compound & symmetry & functional & remark & result & lab value \\
\hline
CaI2·H2O & Imm2 & r²SCAN & - & enthalpy of formation -1.43 eV atom⁻¹ & - \\
ferroelectric potassium dihydrogen phosphate & - & r²SCAN & - & largest squared coupling factor of the longitudinal thickness mode 0.2 %; d_33,max 2.1 pC/N; maximum longitudinal piezoelectric constant e_33 0.08 C/m²; highest e31,f of a substrate-clamped film 0.11 C/m²; piezoelectric voltage coefficient g_33 along the direction of its maximum 51.9 mV m/N; maximum energy harvesting figure of merit e31,f²/ε 0.3 GPa & - \\
Li15Cu8As6 & R-3m & BEEF-vdW & - & volumetric mass density 4.45 g/cm3; total density of states (TDOS) at E_F 0.11 per eV per atom & - \\
BaPtH4 & P4/m & HSE & - & calculated smallest direct band-gap energy E_g,dir 1.41 eV & - \\
NaLu2CuO4 & P-3m1 & r²SCAN & - & ω_max(Γ) without LO-TO splitting 706 cm⁻¹; frequency ω of the phonon with the highest Raman intensity 396 cm⁻¹; Raman efficiency of the most intense line above 50 cm⁻¹ 54.1 10⁻⁹ per cm and steradian; differential Raman cross-section per unit volume summed over all non-LO lines above 50 cm⁻¹ 103.2 10⁻⁹ per cm and steradian; contribution of the strongest Raman mode to the total peak area above 50 cm⁻¹ (without longitudinal optical modes) 52 % & - \\
NaAgCl2 & P4/mmm & r²SCAN & - & static dielectric constant 8.4 & - \\
Cs2Au & I4/mmm & r²SCAN & - & phonon-limited resistivity along the most conductive direction at 300 K 36.03 μΩ·cm; ρ_max/ρ_min over crystal directions 2.12; r2SCAN electron-phonon resistivity at 77 K in the Ziman approximation 10.89 μΩ·cm; r2SCAN phonon-limited TCR at 300 K 0.33 % per K; Drude relaxation time at 300 K (r2SCAN) 25.4 fs; ħω_p (r²SCAN) 2.10 eV & - \\
copper disulfide & R-3m & r²SCAN & - & volumetric mass density 4.11 g/cm3; formation energy ΔE_cp relative to the most competing phases 42 meV atom⁻¹; cohesive energy 3.42 eV atom⁻¹; total density of states (TDOS) at E_F 0.43 per eV per atom & CuS2 (pyrite type, Pa-3): density 4.24 g/cm³ \\
K5Li4Au & P-3m1 & r²SCAN & - & hyperbolic bandwidth 0.00 eV; C*_ab 6; CIELAB L* 90; redness (a*) 2; b* -6; lowest plasma energy ħω_p over all polarisations 3.32 eV & - \\
BaPb3S4 & I4/mmm & r2SCAN+rVV10, averaged at 300 K & - & average hole effective mass 0.20 m_e & - \\
TiNiBe4 & P-6m2 & r²SCAN & - & electrical resistivity due to phonon scattering at 300 K in the direction of highest conductivity, calculated with r²SCAN 15.62 μΩ·cm; ρ_max/ρ_min over crystal directions in r2SCAN 2.91; r2SCAN electron-phonon resistivity at 77 K in the Ziman approximation 3.03 μΩ·cm; temperature coefficient of resistivity (TCR) due to electron-phonon scattering at 300 K 0.42 % per K; Drude relaxation time at 300 K (r2SCAN) 10.1 fs; ħω_p (r²SCAN) 4.17 eV & - \\
lead molybdenum sulfide & R-3 & r²SCAN & - & transport spin polarization (negative if minority spins dominate) -20 %; lowest intraband plasma frequency over all polarization directions 1.11 eV; max. eigenvalue of the ω_p tensor 1.39 eV; resistivity × mean free path (ρλ) 53.3 10⁻¹⁶ Ω m²; best-axis resistivity scaling figure of merit ρ_0 × λ 43.8 10⁻¹⁶ Ω m²; resistivity scaling figure of merit ρ_0 × λ (worst axis) 59.7 10⁻¹⁶ Ω m² & - \\
NaCuTa2N4 & P-3m1 & r²SCAN & without LO-TO splitting & highest Γ-point phonon frequency 768 cm⁻¹ & - \\
Li2ZnSi & P63/mmc & anisotropic Eliashberg theory in r2SCAN & - & anisotropic Eliashberg T_c (r2SCAN) 0.0 K & - \\
aluminum tantalate & C2/m & r²SCAN & without LO-TO splitting & highest Γ-point phonon frequency 954 cm⁻¹ & - \\
Mg3Rh5 & Im-3m & PBEsol, Reuss's bound at 300 K & - & PBEsol Reuss bulk modulus K_R at 300 K 154.1 GPa & - \\